Calculated properties

- bulk CdTe (F-43m) in which 6.25% of the tellurium sites are occupied by chlorine (impurity density 9.0×10²⁰ cm⁻³), periodically repeated neutral impurity, at the pure host's r2SCAN+rVV10 lattice constants, SOC not included: r2SCAN (remark: not checked against measurements) free-electron-to-donor ratio n/N$_D$ 1
- rutile GeO2 (P42/mnm) with Sb on 4.17% of the Ge sites (1.5×10²¹ cm⁻³), periodic array of neutral dopants, at the undoped r2SCAN lattice, no spin-orbit coupling: r2SCAN (remark: not checked against measurements) free-electron-to-donor ratio n/N$_D$ 1
- Zn$_2$SnO$_4$ (P$_{4122}$) with 12.5% of the Sn sites occupied by W (1.5×10²¹ cm⁻³), periodically repeated neutral dopants, lattice constants fixed at the undoped r2SCAN values, no SOC: LAK on r2SCAN geometries (remark: not checked against measurements; one dopant per cell can't show mixed charge states; dopant states pin the Fermi level, so the carrier count is an estimate) free-electron-to-donor ratio n/N$_D$ 0.08
- SrTiO$_3$ in the cubic Pm-3m structure with 12.5% of the Sr atoms replaced by Y (2.1×10²¹ cm⁻³), periodically repeated neutral dopants, lattice constants fixed at the undoped r2SCAN values, no SOC: HSE06 on r2SCAN geometries (remark: not checked against measurements; forms that distort the whole host were lower) free-electron-to-donor ratio n/N$_D$ 1